First-principles data

| Crystal | Symmetry | Case | Functional | Remark | Result |
|---|---|---|---|---|---|
| SiC (carborundum) | P6₃mc | substitutional B on the Si site at the C core of the basal 30° Shockley partial dislocation, 4H polytype, Burgers vector 1/3⟨1-100⟩, line along ⟨11-20⟩, glide plane (0001), core structure: glide set, with its core atoms paired along the line, one defect per 12.3 Å of line | r2SCAN meta-GGA | - | B nearest-neighbour distance at the dislocation core (q = -1) 1.67 Å; q_Löwdin(B) at the dislocation core, defect charge q = -1 0.10 e; core-centre distance of the minimum-energy site, charge -1 2.3 Å; percentage excess in Voronoi volume, in the pristine core, at its preferred site in charge state -1 -1.3 % |
| gaseous ClNO⁺ | - | doublet, in loosely held pieces, cation of: nitrosyl chloride | ωB97X-D3(BJ) | - | harm. freq. (mode 1/3, ascending) 156 cm-1; harm. freq. (mode 2/3, ascending) 291 cm-1; harm. freq. (mode 3/3, ascending) 2412 cm-1 |
| low-density non-crystalline InGaZnO₄ (mass density 4.75 g/cm³) | - | In atom (with a share of the trapped electrons; neighbours O at 2.06, 2.13 and 2.22 Å; nearest metal Zn at 2.92 Å; 5.11 Å from the defect) at interstitial H (charge -1; as a hydroxyl; nearest metals Zn at 2.3 Å, In at 2.6 Å, In at 2.7 Å, In at 2.8 Å and Ga at 2.9 Å) | r2SCAN meta-GGA | a learned potential made the glass; metals trap two of the electrons, and in HSE06 such forms are almost never as stable as charge +1; includes a lasting rearrangement of the glass | increase in s-electron count within the atomic sphere relative to the same atom without the defect 0.15 |
| the gas-phase dissociative ionization e⁻ + SO2H2 → S(O)H2 + O⁺ + 2 e⁻ | - | - | ωB97M-V//ωB97X-D3(BJ) | not checked against measurements | reaction threshold energy from thermochemistry at 0 K 18.08 eV |